When a (321)-oriented surface of cubic Ca4Ir7As6 (Im-3m) is calculated with DFT-r2SCAN, the E_surf is 1.3 J m-2.

We ran r2SCAN+rVV10 on a (001)-oriented surface of triclinic Pb2(BF4)F3 (P-1) and found that its E_surf is 0.2 J m-2.

We ran DFT-r2SCAN on the (010) surface of Sb2SiO5 (P21) (remark: perhaps lowered by a distortion) and found that its E_surf is 0.1 J m-2.

When a (120)-oriented surface of orthorhombic In3GaN4 (Pmn21) is calculated with DFT-r2SCAN, the E_surf is 1.6 J m-2.

We ran r2SCAN+rVV10 on a (210)-oriented surface of cubic CsAcTi2O6 (Pm-3m) and found that its E_surf is 1.0 J m-2.

We ran DFT-r2SCAN on the (213) surface of Ti2Co2GeTe (I-42d) (no spin) (remark: may be polar) and found that its E_surf is 2.0 J m-2.

We ran DFT-r2SCAN on the (01-15) surface of Li4Ca4Si2S5 (P-3m1) and found that its E_surf is 0.6 J m-2.

When a (203)-oriented surface of monoclinic NaSr4GaAs2Te3 (P21/c) is calculated with r2SCAN+rVV10, the E_surf is 0.4 J m-2.

When a (311)-oriented surface of tetragonal Ta2ReOs4GeB2 (P4/mbm) is calculated with DFT-r2SCAN, the E_surf is 2.8 J m-2.

We ran r2SCAN+rVV10 on a (114)-oriented surface of tetragonal CdZn2Sn3N6 (I-42d) (remark: may be polar) and found that its E_surf is 1.9 J m-2.

When a (100)-oriented surface of orthorhombic SrCa2N2 (Pbcn) is calculated with r2SCAN+U, the E_surf is 0.8 J m-2.

When a (100)-oriented surface of cubic ZrTaCo4 (F-43m) is calculated with DFT-r2SCAN, the E_surf is 2.6 J m-2.